We ran r2SCAN meta-GGA on BeLiBN2 (P2/m) and found that its E_f is -1.10 eV/atom.
We ran r2SCAN+U+rVV10 on WF3 (Fd-3m) and found that its E_f is -2.44 eV/atom.
We ran r2SCAN+U on B1 KI and found that its E_f is -1.71 eV/atom. Experiment gives KI (Fm-3m) a formation enthalpy of -78.3 kcal/mol, or -1.7 eV/atom (NaCl type, 298 K).
When I-WCu2S4 is calculated with HSEsol, the E_f is -0.51 eV/atom.
We ran r2SCAN+rVV10 on Cs2NaLiBr4 (P4/mmm) and found that its E_f is -1.81 eV/atom.
We ran r2SCAN+rVV10 on Ta4C2PS2 (P63/mmc) and found that its E_f is -1.00 eV/atom.
We ran r2SCAN meta-GGA on TaCrSr2O6 (I4/m) and found that its E_f is -3.16 eV/atom.
When Rb3OI (Pm-3m) is calculated with r2SCAN+rVV10, the E_f is -1.39 eV/atom.